SiGe5 (space group P-4m2) was studied in r²SCAN (remark: without LO-TO splitting), where its ω_max(Γ) equals 403 cm^-1.
BiPbCsF6 (space group P312) was studied in r²SCAN, where its ΔE_f equals -2.60 eV atom⁻¹.
Within HSE, tetragonal cesium azide is found to have a calculated E_g (direct) of 5.447 eV.
HfTiMoPd (space group P4mm) was studied in TM, where its ΔE_f equals -0.41 eV atom⁻¹.
Na2K3RbAs2 (space group P3m1) was studied in HSE (remark: without LO-TO splitting), where its ω_max(Γ) equals 159 cm^-1.
Within GGA-PBEsol, BiFeTe (space group P2_1/c) is found to have a Hill shear modulus of 72.19 GPa, a Young's modulus E in the Hill approximation of 175.3 GPa, a Poisson's ratio ν_H in the Hill approximation of 0.214, an aggregate compressional wave velocity V_P of 4.385 km s⁻¹, a transverse elastic wave velocity in the polycrystal of 2.645 km s⁻¹ and a Debye temperature from elastic constants of 315.3 K.
BiLaRa2O6 (space group R-3) was studied in PET-MAD-S 1.6 (machine-learned potential) (remark: doubtful: the cell is unstable against strain in DFT), where its elastic tensor component C44 equals 57.58 GPa, its Poisson's ratio ν_H in the Hill approximation equals 0.293, its aggregate compressional wave velocity V_P equals 4.667 km s⁻¹, its transverse elastic wave velocity in the polycrystal equals 2.523 km s⁻¹ and its Debye temperature from elastic constants equals 321.9 K.
RhIr3P4S4 (space group R3) was studied in RS-DDH, where its calculated band gap equals 2.28 eV.
Within MACE-MPA-0+D3(BJ) (machine-learned potential), SrBa2O3 (space group Immm) is found to have a K_0 of 75 GPa.
Within GGA-PBEsol, Sb2GeTe4 (space group C2/m) is found to have an average distance from the Sb site to its 6 nearest neighbors of 3.066 angstrom.
Within GGA-PBEsol, La2HfZrO7 (space group Cm) (remark: doubtful) is found to have a directionally averaged hole effective mass (harmonic mean) of 1.674 m0.
Within GGA-PBEsol, Pt3Ru (space group Pm-3m) is found to have a mean density of states in a window of roughly ±0.4 eV centred on E_F of 1.422 states/eV per atom, a Hill shear modulus of 123.4 GPa, a Young's modulus E in the Hill approximation of 326.1 GPa, an ω_max(Γ) of the simulation cell of 201.0 cm^-1, a Poisson's ratio ν_H in the Hill approximation of 0.321 and an aggregate compressional wave velocity V_P of 4.895 km s⁻¹.